[r2SCAN+rVV10] Bi2Ir2O7 (Fd-3m), (111) surface: surface energy = 1.39 J/m2
[DFT-r2SCAN] TiBe8Sn7As12P4 (P1), (01-2) surface (remark: may be polar): surface energy = 0.91 J/m2
[r2SCAN+rVV10] CuK2Cl5 (Pnma), (102) slab: surface energy = 0.24 J/m2
[r2SCAN+U+rVV10] MoNa3O4 (Pmn2_1), (120) slab: surface energy = 0.45 J/m2
[DFT-PBEsol] GaZr3C (Cmcm), (011) slab: surface energy = 1.92 J/m2
[r2SCAN+rVV10] PbCaTe2 (P4/mmm), (100) slab: surface energy = 0.55 J/m2
[DFT-r2SCAN] SrGeO3 (Pm-3m), (110) surface: surface energy = 1.28 J/m2
[r2SCAN+U] Mn2Ni6PbTe3O18 (P6_3/m), (11-20) slab: surface energy = 1.17 J/m2